According to r2SCAN, an O atom (bonded to 2 In and 2 Ga; to 1 In and 2 Ga without the defect; 2.41 Å from the defect) at interstitial H (charge -1; as H on metal; nearest metals Ga at 1.6 Å, Ga at 1.8 Å, Ga at 2.6 Å, Zn at 2.7 Å and Zn at 3.4 Å) in amorphous InGaZnO4 of low density (5.24 g/cm³) (remark: not checked against measurements; a learned potential made the glass; usually not the lowest form at this charge; without the cell's charged background, about 0.2 eV higher per unit of positive charge; with the core hole its sign may differ) has an initial-state O 1s core-level shift (CLS) from the mean O binding energy in the defect-free film of 0.30 eV and an O 1s binding energy shift in the initial-state approximation, relative to the same atom without the defect of -0.37 eV.